compound	symmetry	system	method	substitution energy [eV]
RhPCl2	-	silicon on the phosphorus site in a sheet, 1 in every 9 substituted	DFT (PBEsol)	0.96
Sr4CaO5	I4/m	Na substituting for Ca, 1 in 4	r2SCAN+D3(BJ)-ATM	4.69